DFT results

Formula & Space group & System & Method & Remark & Result \\
\hline
amorphous SiO$_2$ (OSiMe3: 2.1 nm⁻², OH: 2.1 nm⁻²) & - & O atom (in O2; bonded to O, and to Si of the surface) of reacted O2 (turned into CH3O2 (with CH3 from the slab, on Si)), surface concentration Γ = 0.69 nm⁻² & r2SCAN on r2SCAN+rVV10 geometries & one small patch, and a learned potential made the glass; the surface is metastable, as it has a lower form; other products may be lower & net Bader charge of the oxygen atom in the ground state -0.84 e; Bader charge on O in the core-hole state, including the charge of the hole -0.46 e; gain in QTAIM electron population of the adsorbate due to the core hole (exaggerates the charge transfer) 0.37 \\
Ge(100)-(2×1) with every dimer capped by one OH and one H, the OH groups aligned on one side of the row & - & surface O atom (bonded to Ge, and to W of the adsorbate; level with the adsorbate-free surface's top heavy atom) beside the adsorbed product of the step O-H* + WF6 → O-WF5* + HF, surface concentration Γ = 0.78 nm⁻² & r2SCAN on r2SCAN+rVV10 geometries & the product may have lower forms & net Bader charge of the oxygen atom in the ground state -1.06 e \\
monoclinic ZrO$_2$ & - & aluminum atom occupying a zirconium lattice site neighboring a strontium atom occupying a zirconium lattice site (Al$_\text{Zr}$–Sr$_\text{Zr}$), charge state -3 & r2SCAN & - & net Bader charge of one oxygen atom located 4.0 Å from the centre of the defect -1.36 e; net Bader charge of one oxygen atom located 4.4 Å from the centre of the defect -1.36 e \\
m-HfO$_2$ & - & lanthanum atom occupying a hafnium lattice site neighboring a lithium interstitial (La$_\text{Hf}$–Li$_\text{i}$), charge 0, atom: O with 1 Li at 1.97 Å, 2 Hf at 2.00 to 2.09 Å, 1 La at 2.28 Å and 1 O at 2.56 Å, 2.0 Å from the defect & r2SCAN & - & net Bader charge on O in the ground state -1.33 e; Bader charge difference Δq of O (defective minus pristine crystal) -0.04 e \\
hydroxylated wurtzite ZnO(0001), with 5.6 bridging OH per nm² & - & surface O atom (bonded to H and Zn, and to Hf of the adsorbate; donating an H bond to O; 0.5 Å above the adsorbate-free surface's top heavy atom; one of 2 alike) beside intact adsorbed Hf(NMe2)4, coverage 0.92 per nm² & r2SCAN on r2SCAN+rVV10 geometries & the slab has an unscreened polarization field; a bond of the surface opens & net Bader charge of the oxygen atom in the ground state -1.33 e; Bader charge on O in the core-hole state, including the charge of the hole -1.03 e; initial-state O 1s CLS range over like atoms (max − min) 0.11 eV \\
β-Ga$_2$O$_3$ & #12 & calcium atom occupying a gallium lattice site neighboring a missing oxygen atom (Ca$_\text{Ga}$–V$_\text{O}$), charge -1, on the O site with 3 Ga at 1.84 to 1.94 Å and the Ga site with 6 O at 1.94 to 2.07 Å, atom: O with 2 Ga at 1.80 to 1.90 Å and 1 Ca at 2.20 Å, 2.2 Å from the defect & r2SCAN & the vacancy's electrons may be shared out unevenly & net Bader charge on O in the ground state -1.32 e; Bader charge difference Δq of O (defective minus pristine crystal) -0.02 e \\
bixbyite In$_2$O$_3$(111) fluorinated to 3.4 bridge-bonded F atoms nm⁻² & - & surface O atom (bonded to H and 3 In; donating an H bond to O; 0.9 Å below the adsorbate-free surface's top heavy atom) beside reacted acetylacetone (enol) (split into C5H7O2 (on In) and H (on O)), surface concentration Γ = 0.56 nm⁻² & r2SCAN on r2SCAN+rVV10 geometries & other products may be lower & net Bader charge of the oxygen atom in the ground state -1.32 e; Bader charge on O in the core-hole state, including the charge of the hole -0.88 e \\
hydroxylated hexagonal La2O3(0001), with 10.0 OH per nm² & - & surface O atom (bonded to 5 La; 3.3 Å below the adsorbate-free surface's top heavy atom) beside reacted HCOOH (split into CHO2 (on La) and H (on O)), coverage 0.83 per nm² & r2SCAN on r2SCAN+rVV10 geometries & one of several forms of this termination; the surface is metastable, as it has a lower form; other products may be lower; a little less sure, as it converged slowly & Bader charge on O in the core-hole state, including the charge of the hole -0.86 e \\
hydroxyl-terminated α-Al$_2$O$_3$(0001) at a bridging OH coverage of 15.3 nm⁻² & - & O atom (in a molecule with no bond to the surface; bonded to C and Si; one of 3 alike) of intact adsorbed (3-aminopropyl)triethoxysilane, surface concentration Γ = 0.73 nm⁻² & r2SCAN on r2SCAN+rVV10 geometries & - & net Bader charge of the oxygen atom in the ground state -1.40 e; Bader charge on O in the core-hole state, including the charge of the hole -0.79 e; gain in QTAIM electron population of the adsorbate due to the core hole (exaggerates the charge transfer) 0.07; initial-state O 1s CLS range over like atoms (max − min) 0.12 eV \\